Hg2SiSeS3 [P1] was studied in PBEsol, where its GH equals 19.31 GPa, its E_Hill equals 49.10 GPa, its maximum zone-centre vibrational frequency of the computational cell equals 499.1 1/cm, its mixing enthalpy with respect to I-4 Hg2SiS4 and I-4 Hg2SiSe4 equals 1.506 meV per atom, its Voigt-Reuss-Hill Poisson ratio ν_VRH equals 0.272 and its polycrystalline P-wave velocity equals 3.159 km s⁻¹.
GeSiS4 [#82] was studied in LDA, where its GH equals 17.41 GPa, its E_Hill equals 43.22 GPa, its c11 equals 53.18 GPa, its c12 equals -0.88 GPa and its c13 equals 31.53 GPa.
Sr4Zn2SbAsBi2 [#8] was studied in PBEsol, where its GH equals 22.11 GPa, its E_Hill equals 54.09 GPa, its maximum zone-centre vibrational frequency of the computational cell equals 213.2 1/cm, its Voigt-Reuss-Hill Poisson ratio ν_VRH equals 0.223, its polycrystalline P-wave velocity equals 3.260 km s⁻¹ and its isotropic aggregate VS equals 1.946 km s⁻¹.
Sn5Se6 [#12] was studied in MACE-MPA-0 (machine-learned potential), where its GH equals 16.25 GPa, its E_Hill equals 41.37 GPa, its Voigt-Reuss-Hill Poisson ratio ν_VRH equals 0.273, its polycrystalline P-wave velocity equals 3.012 km s⁻¹, its isotropic aggregate VS equals 1.683 km s⁻¹ and its Debye temperature from elastic wave velocities equals 183.5 K.